Calculations on IrLu2SiTe (P63/mmc) with r2SCAN, from the Fermi surface yield a mean plasma frequency of 3.34 eV.
With r2SCAN+rVV10, we obtain for the calcium palladium hydride Ca3Pd2H7 (Immm) a net moment of 0.00 μB per atom.
With DFT-r2SCAN, we obtain for GdOsH6 (P2/c) a density of 8.63 g/cm³, an energy above competing phases of 185 meV/atom and a cohesive energy of 3.51 eV/atom.
Calculations on NbCaAsSe (P63mc) with DFT-HSE06 yield a computed band gap of 0.50 eV.